Q: What does r2SCAN ΔSCF give for a Hf atom (bonded to 5 O at 2.00 to 2.14 Å and 1 F at 2.06 Å; bonded to the added F; 3.1 Å into the amorphous HfO2 from the electrode's outer plane) at interstitial F (2.5 Å into the amorphous HfO2 from the electrode's outer plane) in a stack of amorphous HfO2 film with TiN(001) top and bottom electrodes and 5.2 × 10¹⁴ cm⁻² of extra oxygen (remark: atoms' shifts narrowly missed their lab check; one small model of the interface; the stack has a lower, rebuilt form; includes a wider rearrangement of the stack; atoms move off their sites; the shift's zero is unsure by a few tenths of an eV; the frozen core made Hf's shifts 21% too large in test molecules)?
A: The ΔEB(Hf 4f) relative to the mean EB 3 to 5.5 Å from the metal in amorphous HfO2 without the defect is -0.11 eV.

Task: estimate the r2SCAN ΔSCF on HSE06 geometries result for a Hf atom (bonded to 6 O at 2.10 to 2.18 Å; 2.2 Å from the defect's centre; 4.1 Å into the orthorhombic Hf0.5Zr0.5O2 from the interface) at an O vacancy (charge +1; spin moment 1 μB; 3.0 Å into the orthorhombic Hf0.5Zr0.5O2 from the interface) in a stack of interface model of orthorhombic Hf0.5Zr0.5O2(100) on a-SiO2 (remark: atoms' shifts narrowly missed their lab check; one small model of the interface; the alloy is an ordered stand-in; the mean of any spin-split line; the frozen core made Hf's shifts 21% too large in test molecules).
Answer: core-level Hf 4f binding-energy shift (relative to the mean line inside the orthorhombic Hf0.5Zr0.5O2 without the defect) -0.36 eV